When a surface Cu atom (bonded to 9 Cu, and to Al of the adsorbate; level with the adsorbate-free surface's top heavy atom; one of 2 alike) beside intact adsorbed AlEt3 on pristine copper (111) substrate (coverage 1.14 per nm²) is calculated with PBEsol ΔSCF on r²SCAN+rVV10 geometries (remark: its lab check passed, but had no case like this), the Cu 2p3/2 binding energy (referenced to the Fermi level, calibrated to one measured line) is 932.74 eV and the Cu 2p3/2 binding energy shift relative to the substrate peak is -0.07 eV.